Computed values

1. Ba-Ag-Cu compound Ba2AgCu (P-1, #2), V_Ba^{×} (7-fold site), 32-atom cell: DFT-HSE06 density of states within about 0.4 eV of the Fermi energy 0.616 states/eV per atom
2. gallium aluminum arsenide (Ga2Al3As5) (Cm, #8), (010) face, 8.0 Å film: DFT-HSE06 IP 5.68 eV